Calculated properties

IrF4 (iridium(IV) fluoride) [Fdd2, no. 43], (100) surface plane, d_slab = 14.0 Å
functional: DFT-r2SCAN
EA: 7.11 eV

MgS4TeZn4 [R3m, no. 160]
functional: DFT-HSE06
calculated widest DOS gap near the Fermi level EF: 1.325 eV
calculated energy gap between occupied and unoccupied states: 1.325 eV

Ag2Cl3Na(100) surface [I4/mmm, no. 139], d_slab = 5.8 Å
functional: DFT-HSE06
average nearest-neighbour interatomic distance: 2.713 Å
z_max − z_min of the slab's atomic positions: 4.055 Å
minimum nearest-neighbour distance: 2.690 Å

OSiZr3 [Cmcm, no. 63]
functional: WC
remark: doubtful: it includes the strain energy of another functional's geometry
ΔHf: -1.62 eV atom⁻¹